r2SCAN meta-GGA run on Y4Sb3Bi (P2/c, #13) finished: electronic DOS in a window of about ±0.4 eV centered on the Fermi energy = 0.111 states/eV per atom, total-energy difference E − E(ordered I4/mmm) = -1.003 meV per atom
r2SCAN meta-GGA run on TiNiSi-type TiPtGe, -1.5% biaxial strain in the (001) plane (remark: doubtful: the average over energy may be far from the value at the Fermi level itself, and can even change the other way) finished: electronic DOS in a window of about ±0.4 eV centered on the Fermi energy = 0.393 states/eV per atom